W₂CoAg (Pmm2)
functional: HSE06
theoretical E_gap: 0.00 eV

Na₂Li₄UO₆ (P3̄m1)
functional: PBEsol+U+D3(BJ)
remark: doubtful
effective mass of electrons: 1.17 mₑ

ZrRuSi (P-62m), +1.5% uniaxial strain along [11-20]
functional: r²SCAN
remark: doubtful: the k-mesh, or the interpolation on it, may be too coarse
R(589 nm): 53.69 %
RI at 589 nm: 4.231
extinction coefficient k at 589 nm: 3.030

Zr₅In₂Sn (I4/mmm)
functional: r²SCAN
ρ_calc: 7.529 g/cm^3
⟨dNN⟩: 3.149 Å
a: 4.456 Å
lattice parameter c: 17.87 Å
mean bond length between the Zr site and its 12 nearest neighbours: 3.154 Å

Zr₄PtCu (I422)
functional: HSE06
density of electronic states g(E) within roughly 0.2 eV on either side of the Fermi level: 0.665 states/eV per atom

BaCoO₂H (P4/mmm)
functional: AM05
incompressibility: 131 GPa

double perovskite Ca₂CoTeO₆, magnetic ordering: ferromagnetic
functional: PBEsol
enthalpy of formation: -1.97 eV per atom

Ba2AlNbO6 (Fm-3m), +2% biaxial strain in the (111) plane, other dimensions held
functional: HSE06
theoretical E_gap: 4.46 eV